Computed values

| formula | symmetry | case | functional | remark | result |
|---|---|---|---|---|---|
| YRh2B2C | I4/mmm | r2SCAN structure | PBEsol + Boltzmann transport with a constant mean free path | not checked against measurements | three-axis-averaged transverse orbital Δρ/ρ(0) at Bℓ = 100 T nm (ℓ the mean free path) 0.92 %; three-axis-averaged transverse orbital Δρ/ρ(0) at Bℓ = 1000 T nm (ℓ the mean free path) 22 %; longitudinal orbital magnetoresistance Δρ/ρ at Bℓ = 100 T nm, averaged over three axes 0.33 %; longitudinal orbital magnetoresistance Δρ/ρ at Bℓ = 1000 T nm, averaged over three axes 8.8 % |
| Mg-doped wurtzite ZnO with Mg on 41.7% of cation sites | - | zero stress, one Zn₂₈Mg₂₀O₄₈ special quasirandom structure (SQS) | PBEsol | not checked against measurements | lattice parameter a 3.250 angstrom; c 5.167 angstrom |
| α-quartz SiO2 | P3221 | Al on Si's site next to As on Si's site, charge -1, spin 1/2, about C1 symmetry, nucleus: O with 1 Si at 1.61 Å and 1 As at 1.85 Å, 1.85 Å from the atom with the most spin | r²SCAN on HSE06 geometries | this charge is never the stable one; in a test radical the isotropic part was over 25% off the all-electron value | isotropic hyperfine parameter a for ¹⁷O -147 MHz; ¹⁷O axial hyperfine parameter b with A∥ = a + 2b -37.3 MHz |
| the gas-phase reaction SnCl2(NH2)2 → SnCl2(NH2) + NH2 | - | - | ωB97M(2)//PBE0-D3(BJ) | not checked against measurements | bond dissociation energy at 298 K (as an enthalpy) 309.4 kJ mol⁻¹ |